| Compound | Symmetry | Method | E_form [eV atom⁻¹] |
|---|---|---|---|
| AgCuZnGeTe4 | I-4, No. 82 | r²SCAN+rVV10 | -0.18 |
| Rh2ZrS5 | R-3c, No. 167 | r²SCAN+rVV10 | -0.96 |
| TlNiInI6 | P-1, No. 2 | r²SCAN+U | -0.56 |
| SrCuC | P-1, No. 2 | DFT (r2SCAN) | -0.08 |
| MgBeSiO4 | Pc, No. 7 | DFT (r2SCAN) | -3.00 |
| HfP2S6 | Fdd2, No. 43 | DFT (r2SCAN) | -0.80 |
| La13Gd3O23 | P3m1, No. 156 | DFT (r2SCAN) | -3.60 |
| Zr3Ti2Mn3 | R3m | DFT (r2SCAN) | -0.07 |